First-principles data

| compound | space group | system | functional | remark | result |
|---|---|---|---|---|---|
| Ta2NbMoC4 | C2/m, No. 12 | +0.75% biaxial strain in the (100) plane | TPSS | - | density of states within about 0.2 eV of the Fermi level 0.310 states/eV per atom |
| Ni3Cd2Ga | P4/mmm | - | GGA-PBE | - | density of states within about 0.2 eV of the Fermi level 0.527 states/eV per atom; shear modulus (Hill average) 42.23 GPa; Young's modulus (Hill average) 113.5 GPa; elastic constant C11 148.5 GPa; elastic constant C12 107.7 GPa; elastic constant C13 108.4 GPa |
| In5PAs2Sb2 | R3m | - | GGA-PBE | doubtful | density of states within about 0.2 eV of the Fermi level 0.045 states/eV per atom |
| InGaNSb | R3m, No. 160 | - | GGA-PBE | - | density of states within about 0.2 eV of the Fermi level 0.198 states/eV per atom |
| Ga3Al | I4/mmm, No. 139 | at 4 GPa | GGA-PBE | - | density of states within about 0.2 eV of the Fermi level 0.401 states/eV per atom; mean Fermi velocity 14.62 10⁵ m/s |
| W2Re | Fmmm, No. 69 | +2% biaxial strain in the (001) plane | GGA-PBE | - | density of states within about 0.2 eV of the Fermi level 0.780 states/eV per atom; mean Fermi velocity 6.509 10⁵ m/s |
| Li2FeTe2 | P-4m2 | - | GGA-PBEsol | not the ground state | density of states within about 0.2 eV of the Fermi level 0.891 states/eV per atom; spin polarisation near the Fermi level -85.08 %; largest spin moment on one atom 3.222 μB |
| L12 CuPt3 | Pm-3m | - | MS2 | - | density of states within about 0.2 eV of the Fermi level 0.749 states/eV per atom |